Calculated properties

formula, symmetry, method, volume [Å³/atom]
ErSnGe, Cmcm, MACE-MPA-0 (machine-learned potential), 23.6
Rh2Ni3, Immm, PBEsol, 11.7